DFT results

DFT (r2SCAN) predicts that the (100) surface of Pb2HgS3 (C2/m) (12.0 Å film) has a γ_surf of 0.3 J m⁻².